{"compound": "single Mn atom on free-standing graphene with a six-atom vacancy (one ring removed) whose 6 edge atoms are substituted by N", "method": "r²SCAN+rVV10", "remark": "not checked against measurements; the atom falls into the opening, which then holds it; leaving the opening costs more", "penetration barrier through the sheet from the landing site [eV]": 0.00}